First-principles data

[HSE06] BeNd2O6Ti (#148) (remark: 4f levels left out): calculated band gap = 4.74 eV
[HSE06] BiNa2Rb (#225): calculated band gap = 0.51 eV
[r2SCAN] Cs3NaO8W2 (#31): calculated band gap = 5.49 eV
[r2SCAN] CsLiO4Y2 (#160): calculated band gap = 3.50 eV
[HSE06] AlCuSeTe (#24): calculated band gap = 1.84 eV
[HSE06+D3] Br2O2ScZr (#25): calculated band gap = 1.28 eV
[HSE06] GeI3Na (#161): calculated band gap = 2.23 eV
[r2SCAN] Zn4B6O12Te (I-43m): calculated band gap = 5.11 eV
[HSE06] CsO3Sb (#148): calculated band gap = 4.13 eV
[HSE06] Na5IO6 (C2/m): calculated band gap = 4.03 eV
[DD-r2SCANH] potassium orthovanadate (#62): calculated band gap = 7.89 eV
[r2SCAN] FeAl2 (Fm-3m): calculated band gap = 0.00 eV